First-principles data

formula, system, method, remark, segregation energy relative to the slab center (negative = favorable) [eV per Ti]
free-standing (001) slab of polar orthorhombic (Pca21) Hf0.5Zr0.5O2 with 6 cation layers, "polar axis c, Hf and Zr in alternate planes, 1×2 cell, with 2 × (OH⁻ added on the positive face and H⁺ added on the negative face), doped with 1 Ti for Hf per 53 Å² cell, dopants in the outermost cation layer at the polarization's positive face", PBEsol on r2SCAN+rVV10 geometries, the same calculation in r2SCAN+rVV10 missed its lab check, -0.880
freestanding (101)-oriented tetragonal HfO2 (P42/nmc) thin film with a thickness of 6 cation layers, "indexed on a 3.6 × 3.6 × 5.2 Å cell, bare, doped with 1 Ti for Hf per 45 Å² cell, dopants in the second cation layer", r2SCAN+rVV10, this method missed its lab check; the doped film is only metastable, -0.063